N_O defect in a-In-Ga-Zn-O with a cation ratio of In:Ga:Zn = 2:1:1, n-type limit (E_F at the CBM), chemical potentials set by ½N2 and ½O2, original first shell of the O site: Ga at 1.87 Å, In at 2.10 and 2.25 Å / r²SCAN (remark: a learned potential made the glass; not checked against measurements, and a related check on crystals missed; one site in one model) / energy of formation for charge state +1: 4.96 eV / energy of formation for charge state -1: 4.03 eV
Si vacancy near the interface of SiO2 on 4H-SiC(11-20), 0.7 Å into the 4H-SiC from interface 2, at a site bonded to 3 C + 1 O, Fermi level at the VBM of 4H-SiC, against Si / HISS (remark: one site in one model; the defect moves or rebonds away from this site; includes a wider rearrangement of the stack; not converged with the cell's size; not checked against measurements) / formation energy for a defect charge of +2: 0.16 eV
N_O defect in a-In-Ga-Zn-O with a cation ratio of In:Ga:Zn = 3:2:1, original O coordination: 1 Ga at 1.88 Å, 1 Zn at 1.98 Å, 2 In at 2.36 and 2.58 Å, electron chemical potential at the CBM, referred to half a molecule each of N2 and O2 / r²SCAN (remark: a learned potential made the glass; not checked against measurements, and a related check on crystals missed; one site in one model) / energy of formation for charge state +1: 5.20 eV / energy of formation for charge state -1: 3.60 eV
substitutional nitrogen impurity (N_O) in amorphous InGaZnO4, relative to half a molecule each of N2 and O2, electron chemical potential at the CBM, O site with original nearest neighbours Ga at 1.84, 1.88 Å and Zn at 2.03 Å / DD-PBE0 (remark: a learned potential made the glass; not checked against measurements, and a related check on crystals missed; one site in one model) / energy of formation for charge state +1: 6.13 eV / energy of formation for charge state -1: 3.52 eV
TiCp(NH) adsorbed on N/Ti-terminated TiN(100) / RPBE//rev-vdW-DF2 (remark: the same calculation in rev-vdW-DF2 missed its lab check) / formation energy taking Ti(s), CH4(g), NH3(g) and H2(g) as the reference states: 5.32 eV
atomic H adsorbed on Al/Sc-terminated Al3Sc(111) precovered with 10.3 H per nm², slab area 1.16 × 10⁻¹⁴ cm² per cell / rev-vdW-DF2 (remark: this method missed its lab check on clean surfaces) / formation energy with H2(g) as the reference state: -0.10 eV / ΔΔE_ads vs. clean surface (positive = weaker binding): 0.33 eV
N_O in amorphous Ga-Zn oxide (Ga:Zn = 1:1), at an O site with original Ga–O bonds of 1.92 and 1.96 Å and Zn–O bonds of 2.00 and 2.21 Å, E_F at the CBM, referenced to ½N2 and ½O2 / DD-PBE0 (remark: a learned potential made the glass; not checked against measurements, and a related check on crystals missed; a single hole may be bound too weakly; one site in one model) / energy of formation for charge state 0: 4.91 eV
RuCp adsorbed on Ru(10-15) / optB88-vdW//rev-vdW-DF2 (remark: the same calculation in rev-vdW-DF2 missed its lab check) / formation energy relative to Ru(s), CH4(g) and H2(g): 3.49 eV
cyclo[CH(O)CHCHCHCHCH]* on Ir(111) / r²SCAN+rVV10//rev-vdW-DF2 (remark: the same calculation in rev-vdW-DF2 missed its lab check) / formation energy taking H2O(g), CH4(g) and H2(g) as reference states: 5.49 eV
Cl_O in amorphous Ga-Zn oxide (Ga:Zn = 2:1), at an O site with original Ga–O bond lengths of 1.84, 1.86 and 1.87 Å, E_F at the CBM, referenced to ½Cl2 and ½O2 / r²SCAN (remark: a learned potential made the glass; not checked against measurements; one site in one model; the ion has left its site, so it's more like an interstitial near a neutral vacancy) / energy of formation for charge state -1: 2.64 eV
CH3C(CH)NCCH3 adsorbed on the (111) facet of CoSi2 with Si as the terminating layer / r²SCAN+rVV10//rev-vdW-DF2 (remark: the same calculation in rev-vdW-DF2 missed its lab check) / formation energy taking CH4(g), NH3(g) and H2(g) as reference states: 5.38 eV
CH2OH on Mo(110) with preadsorbed ethylbenzene (1.7 molecules/nm²), 1.75 nm² cell, PhEt: ethylbenzene / rev-vdW-DF2 (remark: this method missed its lab check on clean surfaces; the search may have missed a lower arrangement of the layer) / formation energy taking CH4(g), H2O(g) and H2(g) as reference states: 0.62 eV
SiBr3 adsorbed on Si/Ti-terminated C54-TiSi2(131) (axes a < b < c) / rev-vdW-DF2 (remark: this method missed its lab check; some starts fell apart, so it may be short-lived) / formation energy taking HBr(g), SiH4(g) and H2(g) as reference states: -4.73 eV
O interstitial in 2:1:2 (In:Ga:Zn) amorphous In-Ga-Zn oxide, at a site where it rests at charge 0 as a peroxide ion, with O bonded to Zn at 2.10 Å, In at 2.20 Å, In at 2.21 Å, and O bonded to In at 2.28 Å, In at 2.41 Å, In at 2.51 Å, Fermi level at the conduction band minimum, against ½O2 / r²SCAN (remark: a learned potential made the glass; not checked against measurements, and a related check on crystals missed; a single hole may be bound too weakly; one site in one model) / energy of formation for charge state -1: 0.04 eV
CH3CHCHC adsorbed on the Co/Si-terminated CoSi(100) surface / RPBE//rev-vdW-DF2 (remark: the same calculation in rev-vdW-DF2 missed its lab check) / ΔE_f [CH4(g)/H2(g) reference]: 5.06 eV
cyclo[CH(O)CHCHCHCH] adsorbed on Rh(211) / rev-vdW-DF2 (remark: this method missed its lab check) / formation energy taking H2O(g), CH4(g) and H2(g) as reference states: 4.48 eV
substitutional nitrogen impurity (N_O) in amorphous Ga2O3, at an O site with original Ga–O bond lengths of 1.86, 1.89 and 1.96 Å, E_F at the CBM, referenced to ½N2 and ½O2 / DD-PBE0 (remark: a learned potential made the glass; not checked against measurements, and a related check on crystals missed; a single hole may be bound too weakly; one site in one model) / energy of formation for charge state 0: 4.53 eV
cyclo[CH2CHCHCHCHCH] adsorbed on Ru/Si-terminated CsCl-type RuSi(110) / optB88-vdW//rev-vdW-DF2 (remark: the same calculation in rev-vdW-DF2 missed its lab check) / ΔE_f [CH4(g)/H2(g) reference]: 5.48 eV
N_O in amorphous In-Ga oxide (In:Ga = 1:5), relative to half a molecule each of N2 and O2, electron chemical potential at the CBM, O site with original nearest neighbours Ga at 1.82, 1.85 Å and In at 2.13 Å / HSE06 (remark: a learned potential made the glass; not checked against measurements, and a related check on crystals missed; a single hole may be bound too weakly; one site in one model) / energy of formation for charge state 0: 4.68 eV
Sc(CH3C(O)CHC(CH2)O) adsorbed on Sc/Si-terminated ScSi(010) (axes c < a < b) / optB88-vdW//rev-vdW-DF2 (remark: the same calculation in rev-vdW-DF2 missed its lab check) / formation energy taking Sc(s), CH4(g), H2O(g) and H2(g) as the reference states: 1.52 eV
atomic Ir adsorbed on Al/Ir-terminated IrAl(110) / RPBE//rev-vdW-DF2 (remark: the same calculation in rev-vdW-DF2 missed its lab check) / formation energy relative to the Ir bulk phase: 1.53 eV
CH3NHCCH2 adsorbed on Co(0001) / r²SCAN+rVV10//rev-vdW-DF2 (remark: the same calculation in rev-vdW-DF2 missed its lab check) / formation energy taking CH4(g), NH3(g) and H2(g) as reference states: 2.99 eV
O interstitial in 5:1:6 (In:Ga:Zn) amorphous In-Ga-Zn oxide, at a site where it rests at charge 0 as a peroxide ion, with O bonded to Zn at 1.97 Å, Zn at 1.99 Å, and O bonded to In at 2.15 Å, In at 2.24 Å, Fermi level at the conduction band minimum, against ½O2 / HSE06 (remark: a learned potential made the glass; not checked against measurements, and a related check on crystals missed; one site in one model) / energy of formation for charge state 0: 0.88 eV / energy of formation for charge state -2: 0.03 eV
interstitial O2 molecule in 1:3:6 amorphous In-Ga-Zn oxide (ratio In:Ga:Zn), site: beside a void, form at q = 0: triplet O2, metal bonds: none on either O, E_C − E_F = 0 eV, reference: O2(g) / r²SCAN (remark: a learned potential made the glass; not checked against measurements, and a related check on crystals missed; without dispersion; one site in one model; includes a lasting rearrangement of the glass) / energy of formation for charge state -1: -0.13 eV / energy of formation for charge state -2: -0.61 eV
SiN adsorbed on Al/Ni-terminated NiAl(110) / RPBE//rev-vdW-DF2 (remark: the same calculation in rev-vdW-DF2 missed its lab check) / formation energy taking NH3(g), SiH4(g) and H2(g) as reference states: 0.78 eV
O interstitial in 2:3:1 (In:Ga:Zn) amorphous In-Ga-Zn oxide, site mean, E_F set to the CBM, μ = ½E(O2) / HSE06 (relaxed in HSE06) (remark: a learned potential made the glass; not checked against measurements, and a related check on crystals missed) / energy of formation for charge state 0: 1.00 eV / energy of formation for charge state -1: 0.26 eV / energy of formation for charge state -2: -1.25 eV
an O vacancy near the interface of SiO2 on Si0.5Ge0.5(001) strained to Si, 0.7 Å into the amorphous SiO2 from interface 2, at a site bonded to 2 Si, Fermi level at the VBM of Si0.5Ge0.5, against O2 molecules / r²SCAN (remark: one site in one model; includes a wider rearrangement of the stack; the carrier is trapped on other atoms nearby; not converged with the cell's size; not checked against measurements) / formation energy for a defect charge of -2: 8.20 eV
molecular O2 interstitial defect in amorphous GaZnO (Ga/Zn = 1/5), averaged over sites adjacent to voids, E_F at the CBM, relative to O2 gas / r²SCAN (remark: a learned potential made the glass; not checked against measurements, and a related check on crystals missed; without dispersion) / energy of formation for charge state 0: 0.34 eV / energy of formation for charge state -1: -0.25 eV / energy of formation for charge state -2: -0.68 eV
Al(CH3CH(CH2)CH3)2Cp adsorbed on Al/Co-terminated CoAl(110) / rev-vdW-DF2 (remark: this method missed its lab check) / formation energy referenced to the free CpAl(CH3CH(CH2)CH3)2 molecule: -3.00 eV / formation energy relative to Al(s), CH4(g) and H2(g): 7.89 eV
CH3CNHCH2 adsorbed on Ni-terminated δ-Ni2Si(100) (axes b < a < c) / r²SCAN+rVV10//rev-vdW-DF2 (remark: the same calculation in rev-vdW-DF2 missed its lab check) / formation energy taking CH4(g), NH3(g) and H2(g) as reference states: 2.94 eV
Hf(HI)NI adsorbed on the Hf/N-terminated HfN(100) surface / rev-vdW-DF2 (remark: this method missed its lab check; the program warned about an electronic state) / formation energy taking Hf(s), HI(g), NH3(g) and H2(g) as the reference states: -3.25 eV
N(CH3)2 adsorbed on Si-terminated tetragonal MoSi2(112) precovered with 2.4 N(CH3)2 per nm², slab area 1.24 × 10⁻¹⁴ cm² per cell / r²SCAN+rVV10//rev-vdW-DF2 (remark: the same calculation in rev-vdW-DF2 missed its lab check on clean surfaces) / formation energy taking CH4(g), NH3(g) and H2(g) as reference states: 1.01 eV / ΔΔE_ads vs. clean surface (positive = weaker binding): 0.22 eV